DFT results

ScRh3P2 (space group C2/m) by r²SCAN => formation energy -1.07 eV/atom
La2CuGa (space group P4/mmm, no. 123) by r²SCAN => formation energy -0.36 eV/atom